With HSE06 on r2SCAN geometries, we obtain for an O atom (neighbours Ga at 1.85 Å (which has 4 O), Zn at 1.90 Å (3 O), Zn at 1.98 Å (4 O); 3.45 Å from the defect) at an O vacancy holding one H (charge 0; as H on metal; the missing O was bonded to 4 Zn; nearest metals Zn at 1.9 Å, Zn at 1.9 Å, Zn at 1.9 Å, Zn at 2.7 Å and Zn at 2.9 Å) in a-GaZnO (Ga:Zn = 1:5) (remark: a learned potential made the glass; it may ionize in a larger cell; this form is never the stable one in HSE06) a l = 0 component of the spin population in the atom's PAW augmentation sphere of 0.007 electrons and an atomic p spin population (PAW sphere) of 0.062 electrons.

With r²SCAN, we obtain for a Zn atom (neighbours O at 1.97, 1.97, 1.98, 2.17 and 2.27 Å; nearest metal Zn at 2.99 Å; 2.39 Å from the defect) at interstitial H (charge 0; as H on metal; nearest metals Zn at 1.7 Å, Zn at 2.4 Å, In at 2.8 Å, In at 3.1 Å and Zn at 3.2 Å) in a-InZnO (In:Zn = 2:1) (remark: a learned potential made the glass; the structure isn't a minimum in HSE06; this form is never the stable one in HSE06) a l = 0 component of the spin population in the atom's PAW augmentation sphere of -0.003 electrons, an atomic p spin population (PAW sphere) of -0.003 electrons and an on-site d spin population (PAW sphere) of 0.004 electrons.

With LAK on r2SCAN geometries, we obtain for an O atom (neighbours Ga at 1.80 Å (which has 3 O), Zn at 1.87 Å (4 O), Zn at 1.91 Å (4 O); 2.91 Å from the defect) at an O vacancy (charge +1; the missing O was bonded to 2 Ga and 1 Zn; nearest metals Ga at 1.7 Å, Zn at 1.9 Å, Zn at 2.5 Å, Ga at 3.2 Å and Zn at 3.6 Å) in amorphous Ga-Zn oxide (Ga:Zn = 1:2) (remark: a learned potential made the glass; this form is never the stable one in HSE06) a l = 0 component of the spin population in the atom's PAW augmentation sphere of 0.005 electrons and an atomic p spin population (PAW sphere) of 0.056 electrons.

Calculations on a Zn atom (neighbours O at 1.91, 1.95, 1.98 and 2.02 Å; H at 1.76 Å; nearest metal Zn at 2.89 Å; 1.76 Å from the defect) at interstitial H (charge 0; as H on metal; nearest metals Zn at 1.8 Å, Zn at 2.4 Å, Ga at 2.4 Å, In at 2.5 Å and In at 2.9 Å) in amorphous InGaZnO4 with LAK on r2SCAN geometries (remark: a learned potential made the glass; this form is never the stable one in HSE06) yield a l = 0 component of the spin population in the atom's PAW augmentation sphere of -0.014 electrons, an atomic p spin population (PAW sphere) of -0.010 electrons and an on-site d spin population (PAW sphere) of 0.091 electrons.

Calculations on an O atom (neighbours Ga at 1.91 Å (which has 4 O), Zn at 2.00 Å (4 O), In at 2.16 Å (4 O), Zn at 2.22 Å (4 O); 3.09 Å from the defect) at an O vacancy holding one H (charge 0; as H on metal; the missing O was bonded to 2 In and 1 Ga; nearest metals In at 1.7 Å, In at 2.0 Å, Ga at 2.2 Å, Zn at 3.4 Å and Zn at 3.5 Å) in non-crystalline In–Ga–Zn oxide with [In]:[Ga]:[Zn] = 1:3:2 with HSE06 on r2SCAN geometries (remark: a learned potential made the glass; this form is never the stable one in HSE06) yield a l = 0 component of the spin population in the atom's PAW augmentation sphere of 0.005 electrons and an atomic p spin population (PAW sphere) of 0.030 electrons.

Calculations on an In atom (neighbours O at 2.06, 2.09, 2.11 and 2.32 Å; nearest metal Ga at 3.13 Å; 1.92 Å from the defect) with the most spin in its sphere at an O vacancy (charge +1; the missing O was bonded to 4 In; nearest metals In at 1.9 Å, In at 2.3 Å, In at 2.5 Å, In at 2.7 Å and In at 3.6 Å) in non-crystalline In–Ga–Zn oxide with [In]:[Ga]:[Zn] = 2:1:1 with r²SCAN (remark: a learned potential made the glass; this form is never the stable one in HSE06) yield a l = 0 component of the spin population in the atom's PAW augmentation sphere of 0.077 electrons, an atomic p spin population (PAW sphere) of 0.074 electrons and an on-site d spin population (PAW sphere) of 0.006 electrons.

Calculations on a Zn atom (neighbours O at 1.90, 1.92 and 1.94 Å; nearest metal Zn at 2.91 Å; 2.16 Å from the defect) at an O vacancy (charge +1; the missing O was bonded to 1 In, 1 Ga and 1 Zn; nearest metals In at 1.9 Å, Zn at 2.2 Å, Ga at 2.8 Å, Zn at 3.1 Å and Zn at 3.3 Å) in non-crystalline In–Ga–Zn oxide with [In]:[Ga]:[Zn] = 1:1:4 with HSE06 on r2SCAN geometries (remark: a learned potential made the glass; it may ionize in a larger cell; this form is never the stable one in HSE06) yield a l = 0 component of the spin population in the atom's PAW augmentation sphere of 0.007 electrons, an atomic p spin population (PAW sphere) of 0.005 electrons and an on-site d spin population (PAW sphere) of 0.004 electrons.

Calculations on a Zn atom (neighbours O at 1.92, 1.93, 2.13 and 2.18 Å; nearest metal Zn at 2.86 Å; 2.14 Å from the defect) at an O vacancy (charge +1; the missing O was bonded to 1 Ga and 3 Zn; nearest metals Ga at 1.8 Å, Zn at 1.9 Å, Zn at 2.1 Å, Zn at 2.6 Å and Ga at 3.1 Å) in non-crystalline In–Ga–Zn oxide with [In]:[Ga]:[Zn] = 1:3:6 with r²SCAN (remark: a learned potential made the glass; this form is never the stable one in HSE06) yield a l = 0 component of the spin population in the atom's PAW augmentation sphere of 0.008 electrons, an atomic p spin population (PAW sphere) of 0.005 electrons and an on-site d spin population (PAW sphere) of 0.005 electrons.

Calculations on a Zn atom (neighbours O at 1.88, 1.93 and 1.93 Å; nearest metal Ga at 3.09 Å; 2.0 Å from the defect) at an O vacancy (charge +1; the missing O was bonded to 1 In, 1 Ga and 1 Zn; nearest metals Ga at 2.0 Å, Zn at 2.0 Å, In at 2.9 Å, Ga at 3.1 Å and Ga at 3.2 Å) in amorphous In-Ga-Zn oxide (In:Ga:Zn = 1:2:1) with LAK on r2SCAN geometries (remark: a learned potential made the glass; this form is never the stable one in HSE06) yield a l = 0 component of the spin population in the atom's PAW augmentation sphere of 0.022 electrons, an atomic p spin population (PAW sphere) of 0.032 electrons and an on-site d spin population (PAW sphere) of 0.013 electrons.

With HSE06 on r2SCAN geometries, we obtain for a Ga atom (neighbours O at 1.87, 1.93, 1.94, 1.95 and 1.96 Å; nearest metal Ga at 2.87 Å; 2.9 Å from the defect) at interstitial H (charge 0; as unbonded H; nearest metals Ga at 2.6 Å, Ga at 2.9 Å, Ga at 2.9 Å, Ga at 2.9 Å and Ga at 3.0 Å) in non-crystalline Ga2O3 (remark: a learned potential made the glass; the structure isn't a minimum in HSE06; this form is never the stable one in HSE06) a l = 0 component of the spin population in the atom's PAW augmentation sphere of -0.001 electrons, an atomic p spin population (PAW sphere) of -0.001 electrons and an on-site d spin population (PAW sphere) of 0.000 electrons.

With LAK on r2SCAN geometries, we obtain for an O atom (neighbours Zn at 1.95 Å (which has 4 O), Zn at 1.99 Å (5 O), Zn at 2.05 Å (4 O), In at 2.31 Å (5 O); H at 2.22 Å; 2.22 Å from the defect) at interstitial H (charge 0; as H on metal; nearest metals Zn at 1.8 Å, Zn at 2.0 Å, In at 2.3 Å, In at 3.0 Å and Zn at 3.1 Å) in a-InZnO (In:Zn = 1:3) (remark: a learned potential made the glass; the structure isn't a minimum in HSE06; this form is never the stable one in HSE06) a l = 0 component of the spin population in the atom's PAW augmentation sphere of 0.006 electrons and an atomic p spin population (PAW sphere) of 0.151 electrons.

Calculations on an O atom (neighbours In at 2.09 Å (which has 6 O), In at 2.14 Å (4 O), In at 2.19 Å (6 O), In at 2.38 Å (6 O); 3.1 Å from the defect) at an O vacancy (charge +1; the missing O was bonded to 4 In; nearest metals In at 1.7 Å, In at 2.2 Å, In at 2.3 Å, In at 2.4 Å and Zn at 3.7 Å) in amorphous In-Ga-Zn oxide (In:Ga:Zn = 5:1:6) with HSE06 on r2SCAN geometries (remark: a learned potential made the glass; it may ionize in a larger cell; this form is never the stable one in HSE06) yield a l = 0 component of the spin population in the atom's PAW augmentation sphere of 0.006 electrons and an atomic p spin population (PAW sphere) of 0.034 electrons.

Calculations on a Ga atom (neighbours O at 1.92, 1.96, 2.02, 2.08, 2.10 and 2.21 Å; nearest metal Zn at 2.96 Å; 4.66 Å from the defect) at an O vacancy (charge +1; the missing O was bonded to 1 Ga and 2 Zn; nearest metals Zn at 1.7 Å, Ga at 1.9 Å, Zn at 2.1 Å, Ga at 3.1 Å and Ga at 3.4 Å) in a-GaZnO (Ga:Zn = 1:1) with r²SCAN (remark: a learned potential made the glass; this form is never the stable one in HSE06) yield a l = 0 component of the spin population in the atom's PAW augmentation sphere of 0.001 electrons, an atomic p spin population (PAW sphere) of 0.001 electrons and an on-site d spin population (PAW sphere) of 0.000 electrons.

With HSE06 on r2SCAN geometries, we obtain for an H atom (neighbours Ga at 1.73 Å (which has 3 O), Zn at 1.83 Å (3 O), Ga at 2.13 Å (4 O); nearest O at 2.46 and 2.62 Å; H at 1.77 Å) at an O vacancy holding two H (charge +1; as two H on metals; the missing O was bonded to 2 Ga and 1 Zn; nearest metals Zn at 1.8 Å, Ga at 1.9 Å, Ga at 2.2 Å, Ga at 3.0 Å and Ga at 3.3 Å) in a-GaZnO (Ga:Zn = 2:1) (remark: a learned potential made the glass; the structure isn't a minimum in HSE06; this form is never the stable one in HSE06) a l = 0 component of the spin population in the atom's PAW augmentation sphere of 0.127 electrons.

Calculations on an O atom (neighbours Ga at 1.85 Å (which has 4 O), Ga at 1.89 Å (4 O), In at 2.06 Å (4 O); 2.78 Å from the defect) at an O vacancy (charge +1; the missing O was bonded to 2 In and 1 Ga; nearest metals Ga at 2.0 Å, In at 2.1 Å, In at 2.2 Å, Ga at 3.7 Å and In at 3.7 Å) in a-InGaO (In:Ga = 1:1) with LAK on r2SCAN geometries (remark: a learned potential made the glass; this form is never the stable one in HSE06) yield a l = 0 component of the spin population in the atom's PAW augmentation sphere of 0.006 electrons and an atomic p spin population (PAW sphere) of 0.041 electrons.

Calculations on a Ga atom (neighbours O at 1.82, 1.83 and 1.86 Å; nearest metal Ga at 3.03 Å; 1.84 Å from the defect) with the most spin in its sphere at an O vacancy (charge +1; the missing O was bonded to 1 In and 2 Ga; nearest metals Ga at 1.8 Å, In at 1.9 Å, Ga at 2.8 Å, Ga at 3.2 Å and Ga at 3.6 Å) in non-crystalline In–Ga–Zn oxide with [In]:[Ga]:[Zn] = 2:3:1 with HSE06 on r2SCAN geometries (remark: a learned potential made the glass; this form is never the stable one in HSE06) yield a l = 0 component of the spin population in the atom's PAW augmentation sphere of 0.058 electrons, an atomic p spin population (PAW sphere) of 0.085 electrons and an on-site d spin population (PAW sphere) of 0.010 electrons.

With HSE06 on r2SCAN geometries, we obtain for an In atom (neighbours O at 2.13, 2.13, 2.16, 2.22, 2.23 and 2.28 Å; nearest metal Zn at 3.03 Å; 5.09 Å from the defect) at an O vacancy (charge +1; the missing O was bonded to 4 In; nearest metals In at 1.9 Å, In at 2.1 Å, In at 2.3 Å, In at 2.8 Å and Zn at 3.8 Å) in non-crystalline In–Ga–Zn oxide with [In]:[Ga]:[Zn] = 3:1:1 (remark: a learned potential made the glass; the structure isn't a minimum in HSE06; this form is never the stable one in HSE06) a l = 0 component of the spin population in the atom's PAW augmentation sphere of 0.002 electrons, an atomic p spin population (PAW sphere) of 0.002 electrons and an on-site d spin population (PAW sphere) of 0.001 electrons.

With HSE06 on r2SCAN geometries, we obtain for a Ga atom (neighbours O at 1.81, 1.83 and 1.88 Å; nearest metal Zn at 2.96 Å; 2.09 Å from the defect) with the most spin in its sphere at interstitial H (charge 0; as a hydroxyl; nearest metals Ga at 2.1 Å, Ga at 2.4 Å, Zn at 2.4 Å, Ga at 2.6 Å and Ga at 3.3 Å) in non-crystalline In–Ga–Zn oxide with [In]:[Ga]:[Zn] = 1:4:1 (remark: a learned potential made the glass; it may ionize in a larger cell; this form is never the stable one in HSE06) a l = 0 component of the spin population in the atom's PAW augmentation sphere of 0.112 electrons, an atomic p spin population (PAW sphere) of 0.115 electrons and an on-site d spin population (PAW sphere) of 0.016 electrons.

Calculations on an O atom (neighbours Zn at 1.93 Å (which has 3 O), Zn at 1.97 Å (4 O), Zn at 1.97 Å (4 O), In at 2.30 Å (6 O); 3.16 Å from the defect) at an O vacancy (charge +1; the missing O was bonded to 2 In and 3 Zn; nearest metals Zn at 1.9 Å, In at 2.2 Å, Zn at 2.4 Å, Zn at 2.6 Å and In at 2.6 Å) in a-InZnO (In:Zn = 1:1) with LAK on r2SCAN geometries (remark: a learned potential made the glass; it may ionize in a larger cell; this form is never the stable one in HSE06) yield a l = 0 component of the spin population in the atom's PAW augmentation sphere of 0.004 electrons and an atomic p spin population (PAW sphere) of 0.048 electrons.

With HSE06 on r2SCAN geometries, we obtain for a Ga atom (neighbours O at 1.84, 1.86, 1.86 and 1.97 Å; nearest metal Ga at 2.85 Å; 4.83 Å from the defect) at an O vacancy (charge +1; the missing O was bonded to 3 Ga; nearest metals Ga at 1.8 Å, Ga at 2.1 Å, Ga at 2.6 Å, Ga at 3.1 Å and Ga at 3.1 Å) in a-GaZnO (Ga:Zn = 5:1) (remark: a learned potential made the glass; this form is never the stable one in HSE06) a l = 0 component of the spin population in the atom's PAW augmentation sphere of 0.001 electrons, an atomic p spin population (PAW sphere) of 0.001 electrons and an on-site d spin population (PAW sphere) of 0.001 electrons.

Calculations on an O atom (neighbours Zn at 1.98 Å (which has 4 O), Zn at 2.01 Å (4 O), Zn at 2.12 Å (4 O), In at 2.25 Å (5 O); 2.31 Å from the defect) at interstitial H (charge 0; as H on metal; nearest metals Zn at 1.8 Å, Zn at 2.4 Å, Zn at 2.4 Å, Zn at 2.7 Å and Zn at 3.1 Å) in non-crystalline In–Ga–Zn oxide with [In]:[Ga]:[Zn] = 1:1:2 with r²SCAN (remark: a learned potential made the glass; this form is never the stable one in HSE06) yield a l = 0 component of the spin population in the atom's PAW augmentation sphere of 0.006 electrons and an atomic p spin population (PAW sphere) of 0.127 electrons.

Calculations on a Zn atom (neighbours O at 1.97, 2.02, 2.07 and 2.08 Å; H at 1.70 Å; nearest metal Zn at 2.76 Å; 1.7 Å from the defect) at an O vacancy holding two H (charge +1; as two H on metals; the missing O was bonded to 3 In; nearest metals In at 2.1 Å, In at 2.1 Å, In at 2.2 Å, Zn at 3.3 Å and Zn at 3.4 Å) in a-InZnO (In:Zn = 5:1) with HSE06 on r2SCAN geometries (remark: a learned potential made the glass; the structure isn't a minimum in HSE06; this form is never the stable one in HSE06) yield a l = 0 component of the spin population in the atom's PAW augmentation sphere of -0.013 electrons, an atomic p spin population (PAW sphere) of 0.007 electrons and an on-site d spin population (PAW sphere) of 0.070 electrons.

Calculations on a Zn atom (neighbours O at 1.97, 1.97, 1.98 and 2.03 Å; nearest metal Ga at 2.91 Å; 4.94 Å from the defect) at an O vacancy (charge +1; the missing O was bonded to 1 In, 1 Ga and 1 Zn; nearest metals Ga at 1.8 Å, Zn at 1.9 Å, In at 2.4 Å, Zn at 3.3 Å and Zn at 3.4 Å) in non-crystalline In–Ga–Zn oxide with [In]:[Ga]:[Zn] = 2:1:2 with HSE06 on r2SCAN geometries (remark: a learned potential made the glass; this form is never the stable one in HSE06) yield a l = 0 component of the spin population in the atom's PAW augmentation sphere of 0.004 electrons, an atomic p spin population (PAW sphere) of 0.003 electrons and an on-site d spin population (PAW sphere) of 0.002 electrons.

With r²SCAN, we obtain for a Zn atom (neighbours O at 1.89, 1.99, 2.02 and 2.04 Å; nearest metal In at 3.03 Å; 5.02 Å from the defect) at an O vacancy holding one H (charge 0; as H on metal; the missing O was bonded to 2 In and 2 Zn; nearest metals Zn at 1.9 Å, In at 2.0 Å, Zn at 2.0 Å, In at 2.5 Å and In at 3.5 Å) in non-crystalline In–Ga–Zn oxide with [In]:[Ga]:[Zn] = 2:1:3 (remark: a learned potential made the glass; it may ionize in a larger cell; this form is never the stable one in HSE06) a l = 0 component of the spin population in the atom's PAW augmentation sphere of 0.006 electrons, an atomic p spin population (PAW sphere) of 0.005 electrons and an on-site d spin population (PAW sphere) of 0.000 electrons.

With HSE06 on r2SCAN geometries, we obtain for an O atom (neighbours In at 2.12 Å (which has 5 O), In at 2.21 Å (5 O), In at 2.34 Å (5 O), In at 2.36 Å (6 O); 3.26 Å from the defect) at an O vacancy (charge +1; the missing O was bonded to 1 In and 2 Ga; nearest metals Ga at 1.7 Å, In at 2.1 Å, Ga at 2.4 Å, Ga at 2.7 Å and Ga at 3.5 Å) in a-InGaO (In:Ga = 3:1) (remark: a learned potential made the glass; this form is never the stable one in HSE06) a l = 0 component of the spin population in the atom's PAW augmentation sphere of 0.005 electrons and an atomic p spin population (PAW sphere) of 0.048 electrons.

Calculations on an O atom (neighbours In at 2.10 Å (which has 4 O), Zn at 2.13 Å (5 O), In at 2.27 Å (6 O), In at 2.29 Å (4 O); 3.31 Å from the defect) at an O vacancy holding one H (charge 0; as H on metal; the missing O was bonded to 2 In, 1 Ga and 1 Zn; nearest metals Zn at 1.9 Å, In at 1.9 Å, Zn at 2.7 Å, In at 2.7 Å and In at 3.5 Å) in non-crystalline In–Ga–Zn oxide with [In]:[Ga]:[Zn] = 4:1:1 with r²SCAN (remark: a learned potential made the glass; it may ionize in a larger cell; this form is never the stable one in HSE06) yield a l = 0 component of the spin population in the atom's PAW augmentation sphere of 0.007 electrons and an atomic p spin population (PAW sphere) of 0.049 electrons.

Calculations on an In atom (neighbours O at 2.03, 2.12, 2.13, 2.18 and 2.29 Å; nearest metal Ga at 3.13 Å; 4.57 Å from the defect) at an O vacancy holding one H (charge 0; as H on metal; the missing O was bonded to 2 In and 1 Ga; nearest metals Ga at 1.9 Å, In at 2.0 Å, In at 2.3 Å, Ga at 3.3 Å and Zn at 3.4 Å) in non-crystalline In–Ga–Zn oxide with [In]:[Ga]:[Zn] = 3:2:1 with r²SCAN (remark: a learned potential made the glass; it may ionize in a larger cell; this form is never the stable one in HSE06) yield a l = 0 component of the spin population in the atom's PAW augmentation sphere of 0.003 electrons, an atomic p spin population (PAW sphere) of 0.002 electrons and an on-site d spin population (PAW sphere) of 0.001 electrons.